Calculated properties

Compound; Symmetry; Theory; Result
rhombohedral Zn₂Fe₃RhO₈; #166; r²SCAN+U; "hole mass (in the ab plane) 8.0 m_e; hole mass (along c) 3.2 m_e"
tetragonal Cs₄HfSe₄; #121; r²SCAN+rVV10; "electrons per atom (filled shells, Cs 5p) 6.0; band centre from the valence band top (filled shells, Cs 5p) -8.01 eV; electrons per atom (filled shells, Hf 5d) 2.8; electrons per atom (filled shells, Se 4p) 5.0; band centre from the valence band top (filled shells, Se 4p) -0.93 eV"
monoclinic SrV₂SbO₈; #12; r²SCAN+U; "unscreened plasma energy of free electrons 1.45 eV; least unscreened plasma energy over polarisations 0.48 eV; lowest plasmon 8.66 eV; interband onset 0.59 eV; sunlight absorbed by an opaque piece 82 %; daylight through a 10 nm film 85 %"
orthorhombic RbNiPuS₃; #63; r²SCAN; "nearest neighbours (Ni–S) 2.26 Å; nearest neighbours (Pu–S) 2.69 Å; nearest neighbours (Rb–S) 3.39 Å"